crystal, case, method, remark, result
"HfO₂(-111) (monoclinic, hydroxylated, 2.3 terminal OH nm⁻² + 2.3 bridging OH nm⁻²)", "C atom (in C10H24N3W; bonded to 3 H and C; 4.8 Å above the adsorbate-free surface's top heavy atom; one of 3 alike) of the adsorbed product of the step O-H* + W(NtBu)2(NMe2)2 → O-W(NtBu)2(NMe2)* + HNMe2, coverage 0.76 per nm²", r2SCAN+rVV10, the product may have lower forms, d(C–H) 1.09 Å; internuclear distance of the carbon-carbon bond 1.53 Å
OH-terminated α-cristobalite SiO₂(101) bearing 4.9 single Si–OH groups per square nanometer, "C atom (in C3H9O2Si; bonded to 3 H and Si) of the adsorbed product of the step O-H* + SiMe(OMe)3 → O-SiMe(OMe)2* + MeOH, coverage 0.61 per nm²", r2SCAN+rVV10, the product may have lower forms, d(C–H) 1.09 Å; d(C–Si) 1.84 Å; height above the topmost non-hydrogen atom of the adsorbate-free surface 2.4 Å
amorphous InGaZnO₄ with a surface OH density of 6.9 nm⁻², "C atom (in C6H15O3Ti; bonded to 3 H and C; one of 4 alike) of the adsorbed product of the step O-Ti(OiPr)3* + H2O → O-Ti(OH)(OiPr)2* + iPrOH (earlier: Ti(OiPr)4 binds at O-H and loses OiPr as iPrOH), coverage 0.86 per nm²", r2SCAN+rVV10, "one small patch, and a learned potential made the glass; the surface is metastable, as it has a lower form; the product may have lower forms", d(C–H) 1.09 Å; internuclear distance of the carbon-carbon bond 1.52 Å; height above the topmost non-hydrogen atom of the adsorbate-free surface 2.4 Å
clean Ge(100)-p(2×2) with buckled dimers, "C atom (bonded to H and 2 C, and to Ge of the surface) of intact adsorbed RuCp2, coverage 0.78 per nm²", r2SCAN+rVV10, "partly dissociated, with a bond stretched by over 18%", d(C–H) 1.10 Å; internuclear distance of the carbon-carbon bond 1.52 Å; distance from adsorbate C to the bonded surface Ge atom 1.97 Å; height above the topmost non-hydrogen atom of the adsorbate-free surface 1.5 Å
clean (0001) surface of β-Si₃N₄, "C atom (in C6H17N2Si; bonded to 3 H and N; C-N 1.49 Å) of reacted SiMe2(NMe2)2 (split into C6H17N2Si (on N and Si) and H (on N)), coverage 0.67 per nm²", r2SCAN+rVV10, "the surface is metastable, as it has a lower form; other products may be lower", d(C–H) 1.09 Å; height above the topmost non-hydrogen atom of the adsorbate-free surface 1.9 Å
"silicon (100) surface (2×1) whose dimers each carry one hydrogen atom and one OH group, with all the groups on the same side of the row", "C atom (in C16H41HfN4; bonded to 3 H and C; one of 8 alike) of reacted Hf(NEt2)4 (turned into C16H41HfN4 (with H from the slab, on O)), coverage 0.42 per nm²", r2SCAN+rVV10, "the surface is metastable, as it has a lower form; other products may be lower", d(C–H) 1.09 Å; internuclear distance of the carbon-carbon bond 1.53 Å; height above the topmost non-hydrogen atom of the adsorbate-free surface 5.2 Å
"bare θ-TaN(0001), ending in Ta", "C atom (in C5HF6O2; bonded to H and 2 C, and to 2 Ta of the surface) of reacted hexafluoroacetylacetone (enol) (split into C5HF6O2 (on Ta) and H (on Ta)), coverage 1.12 per nm²", r2SCAN+rVV10, "the surface is metastable, as it has a lower form; other products may be lower", d(C–H) 1.10 Å; shortest C–C bond 1.48 Å; longest C–C bond length 1.49 Å; distance from adsorbate C to the bonded surface Ta atom 2.46 Å; height above the topmost non-hydrogen atom of the adsorbate-free surface 2.0 Å
"hydroxylated hexagonal La2O3(0001), with 10.0 OH per nm²", "C atom (in C2H5Al; bonded to 2 H, C and Al) of the adsorbed product of the step O-H* + O-AlEt2* → (O)2AlEt* + C2H6 (earlier: AlEt3 monomer binds at O-H and loses Et as C2H6), coverage 0.83 per nm²", r2SCAN+rVV10, "one of several forms of this termination; the surface is metastable, as it has a lower form; the product may have lower forms", d(C–H) 1.10 Å; internuclear distance of the carbon-carbon bond 1.54 Å; d(C–Al) 1.97 Å; height above the topmost non-hydrogen atom of the adsorbate-free surface 2.3 Å
Si₀.₅Ge₀.₅(100)(2×1) surface with one hydrogen atom bonded to each end of every dimer, "C atom (in CH3Zn; bonded to 3 H and Zn) of reacted ZnMe2 (split into CH3Zn (on Ge) and CH3 (on Si)), coverage 0.82 per nm²", r2SCAN+rVV10, one random arrangement of the alloy; other products may be lower, d(C–H) 1.09 Å; d(C–Zn) 1.92 Å; height above the topmost non-hydrogen atom of the adsorbate-free surface 4.2 Å
"hydroxylated α-Al2O3(0001), with 15.3 bridging OH per nm²", "C atom (in a molecule with no bond to the surface; bonded to 2 H and 2 C; one of 2 alike) of intact adsorbed butanal, coverage 0.73 per nm²", r2SCAN+rVV10, -, d(C–H) 1.09 Å; internuclear distance of the carbon-carbon bond 1.52 Å; height above the topmost non-hydrogen atom of the adsorbate-free surface 3.2 Å
hydroxylated monoclinic ZrO₂(-111) surface (4.5 bridging OH/nm²), "C atom (bonded to 3 H and C; one of 2 alike) of intact adsorbed acetone, coverage 0.75 per nm²", r2SCAN+rVV10, a bond of the surface opens, d(C–H) 1.09 Å; internuclear distance of the carbon-carbon bond 1.52 Å; height above the topmost non-hydrogen atom of the adsorbate-free surface 2.2 Å